1. Na2Li3Fe5O10 in R-3m: r²SCAN+U+rVV10 volume 10 Å³ per atom
2. Zn8Be8Ge15RuN32 (111) in P-4: DFT (r2SCAN) (remark: may be polar) surface energy 2.4 J/m²
3. AgZnF3 in Pnma: hybrid DFT (HSE06) computed band gap 3.6 eV
4. Sm2Ge2O7 in P4_12_12: DFT (r2SCAN) density 6.11 g/cm³, energy above competing phases -25 meV/atom
5. half-Heusler ZrNiGe in F-43m: r²SCAN+rVV10 density 7.42 g/cm³, energy above competing phases -83 meV/atom, cohesive energy 5.84 eV/atom
6. AgIn5Hf2(BO3)8 (0001) in P6_3/m: DFT (r2SCAN) surface energy 0.5 J/m²
7. CsRu4GaAl2Ge in P4/nmm: r²SCAN+rVV10 volume 18 Å³ per atom
8. YAu3Zn2 in P-3m1, pair: Au Zn: PET-MAD, in a cluster expansion on structures that the potential relaxed and DFT didn't disordering temperature by a learned potential's cluster expansion 1200 K, temperature of full disorder by a learned potential's cluster expansion 1320 K, share of antisites at 1000 K by a learned potential's cluster expansion 12.4 %, ordering energy by a learned potential's cluster expansion 58 meV per atom
9. MgNiGeO4 in Imma: r²SCAN+U volume 10 Å³ per atom
10. pyrochlore Y2Hf2O7 in Fd-3m: r²SCAN+rVV10 shear modulus 104 GPa, Young's modulus 263 GPa
11. YBi3O6 in Ia-3: r²SCAN+U density 8.17 g/cm³, energy above competing phases 101 meV/atom
12. K2TiO2(O2) in Pbcn: hybrid DFT (HSE06) formation energy -2.1 eV per atom